At the DFT (PBEsol) level, the band of the antisymmetric C-H stretch of CH3 bonded to C (4 modes per cell) at the reacting site after the step O-H* + O-Hf(NEtMe)3* → (O)2Hf(NEtMe)2* + HNEtMe (earlier: Hf(NEtMe)4 binds at O-H and loses NEtMe as HNEtMe) on amorphous SiO2 with 4.1 OH/nm² (cell area 1.5 nm²) (remark: one small patch, and a learned potential made the glass; the product may have lower forms) shows a d_avg of the bonds involved in the stretching mode of 1.103 Å.
At the rev-vdW-DF2 level, the band of the C-Si stretch of SiH bonded to C and two Cl (mixed with the skeletal bend at C bonded to four Si; one mode per cell) at the reacting site after the step SiH2Cl2(g) → SiHCl2* + H* (at the two atoms of one dimer (bare Si and bare C)) on bare silicon (001) surface with a 2×1 reconstruction (cell area 2.4 nm²) (remark: the product may have lower forms) shows a d_avg of the bonds involved in the stretching mode of 1.861 Å.